Computed values

SnGe$_2$SeTe$_2$ (space group Cm), (0 1 0) slab, 8.3 Å thick film
functional: DFT (r2SCAN)
valence band maximum below the vacuum level: 4.78 eV

tantalum(V) oxide (space group Cmmm), (0 1 0) slab, 19.5 Å thick film
functional: DFT (LDA)
valence band maximum below the vacuum level: 5.94 eV